Computed values

[HSE06-D3(BJ)//r2SCAN+rVV10] a-HfO2 (6.7 OH/nm²), (cyclopentadienyl)tris(dimethylamido)zirconium adsorbed on a full inhibitor layer of (dimethylamino)trimethylsilane (bound by SiMe3(NMe2) + H* → SiC3H9* + C2H7N; 2.5 per nm²), less one molecule per cell,, surface cell area 1.19 nm² (remark: not checked against measurements; one patch of a glass that a learned potential made): molecular E_ads, negative for exothermic adsorption = -1.31 eV